DFT results

compound & space group & functional & m$_{e}$* [m0] \\
\hline
tetragonal Ga$_{2}$AlP$_{2}$N & I-4m2 & r2SCAN & 0.20 \\